Calculated properties

Kurrol's salt (NaPO3) (space group P2_1/c) / r2SCAN+rVV10 / net magnetic moment μ: 0.00 μB/atom
tetragonal TiZn11Cd4Se16 (space group I-42m) / DFT-r2SCAN / density ρ: 5.27 g/cc / signed distance to the hull of all other phases (positive above): 46 meV atom⁻¹ / energy of cohesion: 2.86 eV per atom
LiPbI3 (space group R-3) / r2SCAN+rVV10 / volume: 36.8 Å^3/atom
Sr2Sn (space group Pnma) / r2SCAN+rVV10 / elastic shear modulus: 16 GPa / tensile modulus: 41 GPa
MgSc16Ge7Se32 (space group P-43m) / HSEsol / calculated E_gap: 1.10 eV
orthorhombic Ta16HfAl7O48 (space group Fmmm) / r2SCANh / net magnetic moment μ: 0.01 μB/atom
Ag3SnTe4 (space group I-42m) / r2SCAN+rVV10 / bulk elastic modulus: 47 GPa
BaMo6O10 (space group Pnma) / r2SCAN+U (remark: the magnetic order is undecided) / largest atomic magnetic moment: 1.43 μB / μ0M: 0.11 T
monoclinic CdPSe2S (space group C2/m) / HSE06+D3 / calculated minimum direct energy gap: 2.85 eV / calculated fundamental gap including spin–orbit effects: 2.35 eV / density ρ: 4.85 g/cc / signed distance to the hull of all other phases (positive above): 4 meV atom⁻¹
Heusler GaVFe2 / DFT (LDA) / density ρ: 8.84 g/cc / signed distance to the hull of all other phases (positive above): -128 meV atom⁻¹ / density of states at the Fermi level: 0.10 per eV per atom
orthorhombic Sr4CN4 (space group Pnma) / the study of doping limits (r2SCAN, against HSE06's band edges) / n-type Fermi-level pinning position below the conduction band edge: -0.15 eV / VBM-referenced Fermi energy at the hole-doping limit: 0.69 eV
monoclinic MnAgO4 (space group P2_1/c) / DFT-HSE06 / calculated E_gap: 1.44 eV